r²SCAN gives orthorhombic ScW2N4 (110) [Pnnm, no. 58] a work function of 5.59 eV.
r²SCAN gives orthorhombic Y2Ge5 (114) [Immm, no. 71] a work function of 3.91 eV.
r²SCAN gives orthorhombic Ir3Si4 (301) [Pnma, no. 62] a work function of 5.03 eV.
r²SCAN gives rhombohedral Sr3Ru2O9 (0001) [R-3m, no. 166] a work function of 4.55 eV.
r2SCAN+rVV10 predicts that the (001) surface of Hf3Ga2Ge2SiTe [I-4m2] has a work function of 4.89 eV.
r²SCAN gives monoclinic LiTiTa3N5 (101) [C2/m, no. 12] a work function of 4.27 eV.
r2SCAN+rVV10 predicts that rhombohedral LaThC2 (02-21) [R-3m, no. 166] has a work function of 2.71 eV.
r²SCAN gives trigonal Mg4Zn7Al10 (10-11) [P-3, no. 147] a work function of 4.01 eV.
r²SCAN predicts that trigonal MnCoAs2 (02-21) [P-3m1, no. 164] has a work function of 4.88 eV.
r²SCAN predicts that hexagonal Ni5CuGe3 (10-10) [P63/mcm, no. 193] (spin polarisation off) has a work function of 4.90 eV.
r²SCAN gives trigonal Pt2Ge (2-1-11) [P-3, no. 147] a work function of 5.16 eV.
r2SCAN+rVV10 predicts that orthorhombic TiNb3S6 (001) [Pmma, no. 51] has a work function of 4.08 eV.
PBEsol gives monoclinic Sm4RhSn4 (20-1) [C2/m, no. 12] a work function of 2.95 eV.
r²SCAN gives rhombohedral Nb6Tc7Al (41-50) [R-3, no. 148] a work function of 4.18 eV.
r²SCAN predicts that MoSi2-type Zr2Pd (103) [I4/mmm, no. 139] has a work function of 3.88 eV.
r²SCAN predicts that cubic Zr3Al (111) [Pm-3m, no. 221] has a work function of 4.11 eV.
r2SCAN+rVV10 gives hexagonal V2Mn3As3 (11-22) [P63/mcm, no. 193] a work function of 4.39 eV.
r²SCAN predicts that monoclinic V3Ni10Al (111) [C2/m, no. 12] has a work function of 4.90 eV.
r²SCAN gives trigonal V2W (02-21) [P-3m1, no. 164] a work function of 4.17 eV.
r²SCAN gives L12 Pd3Ag (110) a work function of 4.76 eV.
r²SCAN gives rhombohedral rhenium diboride (11-20) [R-3m, no. 166] a work function of 4.97 eV.
r2SCAN+rVV10 gives tetragonal BaIr2GaAl (001) [P4/nmm, no. 129] a work function of 2.43 eV.
r²SCAN predicts that tetragonal Co2Rh (213) [I4/mmm, no. 139] has a work function of 4.60 eV.
r²SCAN predicts that orthorhombic nickel monoboride (110) [Cmcm, no. 63] (spin polarisation off) has a work function of 4.81 eV.
r²SCAN predicts that orthorhombic BaHf2N3 (010) [Cmcm, no. 63] has a work function of 2.29 eV.
r²SCAN predicts that tetragonal Nd2Ru2Al2B (001) [I4/mmm, no. 139] has a work function of 2.37 eV.
r²SCAN gives cubic MoRe2Al (221) [Fm-3m, no. 225] a work function of 4.41 eV.
r²SCAN gives the (101) surface of Ti5Si4 [P41212] a work function of 4.58 eV.
r²SCAN predicts that orthorhombic WCoP (112) [Pnma, no. 62] (spin polarisation off) has a work function of 4.85 eV.
r2SCAN+rVV10 gives cubic RhPdIn2 (111) [Fm-3m, no. 225] a work function of 4.49 eV.
r²SCAN gives tetragonal ordered Mg0.5Zn1.5NbIr (001) [I-42d, no. 122] a work function of 3.85 eV.
r²SCAN gives tetragonal ordered Ba0.5Sr0.5Pd2Si2 (102) [P4/mmm, no. 123] a work function of 3.20 eV.